According to DFT-r2SCAN, Al substituting for Zn at an a-type threading edge dislocation (TED) in ZnO (P6<sub>3</sub>mc, No. 186) (Burgers vector 1/3⟨11-20⟩, line along [0001], glide plane (1-100), core structure: 8 ring, one defect per 10.4 Å of line) has a shortest interatomic distance from Al in the bulk crystal (charge state +1) of 1.79 Å and a Löwdin charge of Al in the bulk, charge state +1 of 1.10 e.
According to DFT-r2SCAN, interstitial Al at the perfect screw dislocation in Si (Fd-3m, No. 227) (Burgers vector 1/2⟨110⟩, line along ⟨110⟩, core structure: glide set, reconstructed with a double period, one defect per 15.4 Å of line) has a shortest interatomic distance from Al in the bulk crystal (charge state +1) of 2.48 Å and a Löwdin charge of Al in the bulk, charge state +1 of 0.24 e.